| crystal | system | method | remark | result |
|---|---|---|---|---|
| HCOOH on I-precovered Mo(110) (5.3 I/nm²) | supercell area of 1.12 nm² | optB88-vdW//rev-vdW-DF2 | the same calculation in rev-vdW-DF2 missed its lab check on clean surfaces | ΔE_ads (negative for stable adsorption) -0.82 eV; adsorption energy penalty vs. the clean surface (positive = weaker binding) 0.91 eV |
| reaction Hf(MeCp)2(NH)* + H* → Hf(MeCp)(NH)* + MeCpH* on Hf/N-terminated HfN(100) | MeCpH: 1-methylcyclopentadiene | optB88-vdW//rev-vdW-DF2 | the same calculation in rev-vdW-DF2 missed its lab check; an adsorbate's ring lies on the surface, and has nearly left its metal; the barrier may be far too high, as the path may not begin at the reactant's lowest pose; only an estimate, as no saddle converged | Ea relative to separately adsorbed reactants 1.55 eV |